Calculated properties

Compound	Space group	Case	Method	Bader charge of the N atom in charge state +1 [e]	Bader charge of the N atom in charge state 0 [e]	Bader charge of the N atom in charge state -1 [e]
Zn4SeS3	P-43m	interstitial N, an ordered alloy	DFT-r2SCAN	-1.26	-1.19	-1.42